DFT results

At the r²SCAN level, an interstitial Ir in phosphosilicate glass, one P to every eight Si (charge +2, mean over cells' lowest sites) (remark: the glass is a bond-switching model) shows a Bader effective charge of Ir, positive for electron loss of 1.11 e and a net spin moment of 1 μB.
At the r²SCAN level, an extra Ir atom in amorphous TiO2 (charge +1, mean over cells) (remark: a learned potential made the glass) shows a Bader atomic charge of Ir at the TS of the hop of 0.72 e, a net spin moment at the transition state of migration of 0.0 μB, a d_min(Ir–X), X = any atom, migration saddle point of 1.98 Å and a network deformation energy of the glass in the activated state of the diffusion hop of 2.55 eV.
At the r²SCAN level, the point defect Ir_C in Ti3SiC2 (P6_3/mmc) shows a QTAIM atomic charge q(Ir) of -1.64 e, a local magnetic moment on Ir of 0 μB, a V_rel of 18.4 Å3, a shortest iridium-titanium distance of 2.25 Å and a shortest iridium-silicon distance of 2.70 Å.